According to r2SCAN molecular dynamics, a recoiling Si atom in SiC (P63mc) (single 67.5 eV recoil event, 4H structure, one of the nonequivalent lattice sites, 4-fold coordinated by C, 192-atom simulation cell, T = 0 K, initial velocity along [-0.2 -0.8 1 0.35] at 54° to a nearest-neighbor direction, aimed 0.7 Å wide of the Si atom 4.3 Å ahead) has a final N_vac(C) of 1, a final N_vac(Si) of 0.00, a residual misplaced atom count (interstitial, shifted or anti-site) of 2, a like-atom replacement count of 1 and a final displacement of the primary knock-on atom of 4.0 angstrom.
At the ωB97M-V//ωB97X-D3(BJ) level, gaseous Rh(NH3)⁻ (anion of: amminerhodium) (remark: more diffuse functions might bind the anion more; the ion is at best metastable) shows a spin multiplicity of the lowest electronic state of 3.
According to B2GP-PLYP-D3(BJ)//ωB97X-D3(BJ), gaseous C6H5Cl (name: chlorobenzene) has a vertical IE of 9.15 eV and an adiabatic ionisation potential (AIP) of 8.95 eV.
According to HSE06, oxygen vacancy in amorphous indium–gallium–zinc oxide (In:Ga:Zn atomic ratio 3:2:1) (O site with 2 In + 1 Ga neighbours, averaged over 3 sites) (remark: a learned potential made the glass; probably too shallow; leaves out levels buried in the valence band; some of its traps are shallow in r2SCAN, and may ionise in a larger cell) has an EKS − E_CBM for the filled defect level, q = 0 of -0.69 eV.
At the transition-state theory on CCSD(T)//PBE0-D3(BJ) level, the gas-phase reaction Si(nBu)Cl3 → SiHCl3 + C4H8 (C4H8: 1-butene) (remark: not checked against measurements) shows a log10(k∞/s⁻¹) at 200 °C of -22.9, a log10(k∞/s⁻¹) at 300 °C of -16.6 and a log10(k∞/s⁻¹) at 400 °C of -12.1.
At the r2SCAN molecular dynamics level, one impact of a neutral 25 eV He atom on uncovered W(100) substrate (incidence ⊥ surface, top-layer W 1.18 Å off the incident axis, another W 1.37 Å off it at depth 1.5 Å, slab T = 0 K, depth from the top host atom (+ below, − above)) (remark: one trajectory, not a mean) shows a depth of the impinging particle after 0.4 fs of simulation time of -3.27 angstrom, a depth of the impinging particle after 2.2 fs of simulation time of -2.62 angstrom, a depth of the impinging particle after 4.1 fs of simulation time of -1.97 angstrom, a depth of the impinging particle after 6 fs of simulation time of -1.32 angstrom, a depth of the impinging particle after 8 fs of simulation time of -0.68 angstrom and a depth of the impinging particle after 10.1 fs of simulation time of -0.06 angstrom.
According to ωB97M(2) with measured sublimation enthalpies, the reaction Mo(CH2CHCH2)4(g) + 24 N2O(g) → Mo(s) + 12 CO2(g) + 10 H2(g) + 24 N2(g) (remark: the same calculation in ωB97M-V missed its lab check) has a ΔHr at 298 K of -72.31 eV.
At the RPBE//rev-vdW-DF2 level, bond cleavage in MoO2(NH3)Br* yielding MoO2(NH2)Br* and H* on the Mo/N-terminated (001) facet of β-phase Mo2N (remark: this method puts whole depositions too far uphill) shows a reaction energy for separately adsorbed reactants and products of -0.82 eV.
At the r2SCAN + one-dimensional multiphonon theory with HSE06 coupling level, Br on O's site in monoclinic HfO2 (P21/c) (on the O site with 3 Hf neighbours at a mean 2.08 Å, net spin 0 μB at charge +3 and 1 μB at charge +2) (remark: it has rearranged away from the named sites; one charge is never the lowest (negative U); the host also self-traps holes; the repulsion is overstated; such values missed their lab check badly, and real capture can be far faster) shows a hole capture cross section by direct multiphonon emission at room temperature for the defect in charge state +2 of 1e-24 cm².
At the B2GP-PLYP-D3(BJ)//ωB97X-D3(BJ) level, gaseous ZrH2Cl (name: chlorodihydridozirconium) (remark: not checked against measurements; a structure keeps a stray imaginary mode; a ground state's spin is unsure) shows an AEA of 0.97 eV.
At the PBE0-D3(BJ)//ωB97X-D3(BJ) level, the reaction ZrCl2(OH)(g) → ZrCl2(g) + OH(g) (remark: not checked against measurements) shows a bond dissociation energy D_0 of 5.54 eV.
According to RPBE on rescaled rev-vdW-DF2 geometries, C in place of one Si atom 5.1 Å below the Si/Ti-terminated Ti5Si3(0001) surface (remark: the same calculation in rev-vdW-DF2 missed its lab check on pure metals) has a substitutional defect formation energy (μ_C from gaseous CH4 minus 2 H2, μ_Si from bulk solid Si) of 3.43 eV.
According to r2SCAN+rVV10, the band of the antisymmetric C-H stretch of CH2 bonded to C and N (2 modes per cell) at the reacting site after the step O-H* + Hf(NEtMe)4 → O-Hf(NEtMe)3* + HNEtMe on a-SiO2 (4.1 OH/nm²) (1.5 nm² per periodic cell) (remark: such values missed their lab check in r2SCAN+rVV10; one small patch, and a learned potential made the glass; the product may have lower forms) has a mean harmonic wavenumber weighted by IR intensity of 2963 cm⁻¹, an anharmonic wavenumber ν̃_anh (Morse approximation) of 2826 cm⁻¹ and a harmonic wavenumber after deuteration (H → D) of 2196 cm⁻¹.
At the r2SCAN ΔSCF level, an In atom (with a share of the trapped electrons; neighbours O at 2.15, 2.18, 2.19, 2.22 and 2.33 Å; nearest metal Ga at 3.06 Å; 2.11 Å from the defect) at an O vacancy (charge 0; the missing O was bonded to 2 In and 2 Zn; nearest metals Zn at 1.6 Å, Zn at 1.9 Å, In at 2.1 Å, In at 2.5 Å and Ga at 3.4 Å) in amorphous mixed oxide of indium, gallium and zinc in the atomic proportions 2:1:1 (remark: not checked against measurements; a learned potential made the glass) shows a ΔBE(In 3d) relative to the In mean in the defect-free film of -0.23 eV.
According to ωB97X-D3(BJ), gaseous InHEt (name: ethylhydridoindium) has a center–ligand internuclear distance R(In–H) of 1.763 angstrom, a center–ligand internuclear distance R(In–C) of 2.187 angstrom and a ∠C–In–H of 119 °.
At the HSE06 level, the C interstitial near the SiO2/4H-SiC(11-20) interface (within the a-SiO2 film, 0.9 Å away from interface no. 1, (1 C, 2 Si)-coordinated at net charge +2, (1 C, 2 Si)-coordinated at net charge -2) (remark: one site in one model; includes a wider rearrangement of the stack; the defect moves or rebonds away from this site; this method missed its lab check) shows a 0/-1 trap level above the valence band edge of 4H-SiC of 2.43 eV, a 0/-1 ionization level below the CBM of 4H-SiC of 0.71 eV, a 0/-1 CTL referenced to the VBM of amorphous SiO2 of 4.81 eV and a conduction band minimum of amorphous SiO2 minus the (0/-1) charge transition level of 2.66 eV.
According to harmonic transition-state theory on RPBE//rev-vdW-DF2, Ir(acac)3* decomposition to Ir(acac)2* and acac* over Ir(211) (acac: acetylacetonate) (remark: DFT didn't follow the whole path) has a log10 of the rate constant of the forward reaction in s⁻¹ at 200 °C of -2.0, a log10 of the rate constant of the forward reaction in s⁻¹ at 300 °C of 0.7, a log10 of the rate constant of the forward reaction in s⁻¹ at 400 °C of 2.7, a lg(k_rev/s⁻¹) at 300 °C, site-normalised, unit coverages of -22.7 and a log₁₀ of the surface reaction probability per collision from the gas phase at 300 °C of -17.9.
At the PBEsol level, polar orthorhombic Hf0.5Zr0.5O2 (space group 29) with cation-site Al at 12.5% and compensating O vacancies on 3.12% of the O sublattice (film orientation (001), biaxial strain 0%, alloy model: one Hf14Zr14Al4O62 SQS, domain state: single, tensor axes: 1 = long axis, 3 = P direction from the fluorite reference) (remark: not checked against measurements; the polar phase is strongly distorted; a more distorted form of the stress-free polar phase is lower; linear only in small strains) shows an elastic stiffness coefficient c11 (Voigt notation) of 302 GPa, an elastic stiffness coefficient c22 (Voigt notation) of 338 GPa, an elastic stiffness coefficient c33 (Voigt notation) of 308 GPa, an elastic stiffness coefficient c23 (Voigt notation) of 89 GPa, an elastic stiffness coefficient c13 (Voigt notation) of 104 GPa and an elastic stiffness coefficient c12 (Voigt notation) of 128 GPa.
At the B2GP-PLYP-D3(BJ)//ωB97X-D3(BJ) level, gaseous Ta(OMe)4 (name: tetramethoxotantalum) (remark: not checked against measurements) shows a vertical IE of 6.31 eV, an adiabatic ionisation potential (AIP) of 4.31 eV, an EA_vert of 0.32 eV, an AEA of 0.67 eV and an anion vertical detachment energy of 1.06 eV.
According to r2SCAN with semicore states, an O atom (bonded to 2 In and 2 Zn at 1.92 to 2.23 Å) in low-density non-crystalline InGaZnO4 (mass density 5.24 g/cm³) (pristine structure from quench run 3) (remark: such values missed their lab check; a learned potential made the glass) has a C_Q(¹⁷O) of 1.98 MHz.
According to r2SCAN-D4//ωB97X-D3(BJ), the reaction Ge(O)H(g) + e⁻ → GeH⁺(g) + O(g) + 2e⁻ (remark: not checked against measurements) has an Eth (thermochemical, 0 K) of 12.79 eV.
According to r2SCAN+rVV10, CF4 on the clean rutile SnO2(110) surface (intact molecule, surface coverage 0.78 nm^-2) (remark: not checked against measurements; depends on the slab's thickness) has a binding energy to the surface (negative if bound) of -0.47 eV.
According to optB88-vdW//rev-vdW-DF2, the reaction TiCpCl3* + Al* → TiCpCl2* + AlCl* on Al-terminated Al3Ti(110) (remark: the same calculation in rev-vdW-DF2 missed its lab check; a lower path, on which other bonds change too, may exist; a lower minimum lies just before the saddle) has an Ea relative to separately adsorbed reactants of 0.48 eV.
According to transition-state theory on HSE06-D3(BJ)//r2SCAN+rVV10, the reaction P (second layer) + Si (top layer) → P (top layer) + Si (second layer) (direct exchange between the top two layers; the two bonded atoms swap places directly, with no adatom or vacancy to help) on clean Si(001)-(2×1) under +1.5% biaxial strain (in-plane supercell area 2.44 nm²) (remark: not checked against measurements; a bare dimer is flat rather than buckled in some state; a higher saddle may lie on the way; its electronic state is in doubt; on this stretched face a flat dimer may be lower) has a log₁₀ of the first-order rate constant for barrier crossing at 400 °C, in s⁻¹ of 1.3, a log₁₀ of the first-order rate constant for barrier crossing at 600 °C, in s⁻¹ of 4.0, a log₁₀ of the first-order rate constant for barrier crossing at 800 °C, in s⁻¹ of 5.7 and a log₁₀ of the first-order rate constant for barrier crossing at 1000 °C, in s⁻¹ of 6.9.
At the DD-r2SCAN level, a Cr-for-Al substitution (CrAl) in α-Al2O3 (R-3c) (net spin moment: 2 μB for charge +1, 3 μB for charge 0) shows a charge-state transition level (1+/0) referenced to the VBM of 1.94 eV and a charge-state transition level (1+/0) under the CBM of 8.21 eV.
At the optB88-vdW//rev-vdW-DF2 level, N(CH3)3 transfer from adsorbed Al(N(CH3)3) to the Al-terminated RuAl(100) surface leaving an adsorbed Al atom (remark: this method puts whole depositions too far uphill) shows a reaction energy for separately adsorbed reactants and products of -0.48 eV.
At the RPBE on rescaled r2SCAN geometries level, ZrN (Fm-3m) (remark: not checked against measurements) shows a bulk Sharvin conductance per unit area in the [1-21] direction at room temperature of 1.12 ×10¹⁵ S/m².
According to r²SCAN, slip by 1/3[-12-10] on (10-10) in AlN (P63mc) (1.75 Å between the planes across the cut, 3% out-of-plane compressive strain, constant-stress enthalpy including the work done against the normal load) (remark: not checked against measurements) has an unstable stacking-fault energy, relaxed only along the normal of 3019 mJ/m², a position of the unstable stacking fault as a fraction of the slip vector (normal relaxation only) of 0.5 and a theoretical shear strength from the maximum slope of the γ-surface slip path, with relaxation only perpendicular to the slip plane of 31.04 GPa.
At the harmonic transition-state theory on rev-vdW-DF2 level, the reaction CNH* → NH* + C* on Si/Ti-terminated C54-TiSi2(131) (axes a < b < c) (remark: this method missed its lab check on barriers; the surface itself rearranges) shows a lg(k_rev/s⁻¹) at 300 °C, site-normalised, unit coverages of -3.8.
According to B2GP-PLYP-D3(BJ)//ωB97X-D3(BJ), the gas-phase dissociative ionization e⁻ + MoO2(Me-amd)2 → MoO2(Me-amd)⁺ + Me-amd + 2 e⁻ (Me-amd: N,N'-dimethylacetamidinato) (remark: not checked against measurements) has an Eth (thermochemical, 0 K) of 10.27 eV.
According to PBEsol on r2SCAN geometries, the recoil ejection of SiCl from the surface of Si(100)-(2×1), with one OH and one H on each dimer, and every OH on the same side of the row, then modified (OH replaced by Cl: 3.4 per nm²) (kick along the outward normal to the group SiCl as a whole, which has 3 Si-Si bonds to the surface and whose Si lies 1.95 Å below the highest atom, 1.18 nm² cell at 0 K) (remark: the same calculation in r2SCAN missed its lab check on differences between elements' cohesive energies) has an unrelaxed binding energy of SiCl (cost of removal as a neutral unit, all atoms fixed) of 6.25 eV.
According to ωB97M-V//ωB97X-D3(BJ), loss of PH3⁺ from gaseous AlCl(PH3)⁺ to leave neutral AlCl (remark: not checked against measurements) has an energy of dissociation at 0 K of 2.20 eV.